With DFT (r2SCAN), we obtain for an O atom (bonded to 2 Ga and 2 Zn; to 2 Ga and 1 Zn without the defect; 2.74 Å from the defect) at interstitial H (charge -1; as H on metal; nearest metals Ga at 1.6 Å, Zn at 3.0 Å, In at 3.0 Å, Zn at 3.1 Å and Ga at 3.2 Å) in a-InGaZnO$_{4}$ (cooling rate 270 K/ps) (remark: not checked against measurements; a learned potential made the glass; usually not the lowest form at this charge; includes a lasting rearrangement of the glass; without the cell's charged background, about 0.2 eV higher per unit of positive charge; with the core hole its sign may differ) an initial-state O 1s binding-energy shift (relative to its element's mean in the defect-free film) of 0.42 eV and an initial-state O 1s binding-energy shift (relative to the same atom without the defect) of -0.01 eV.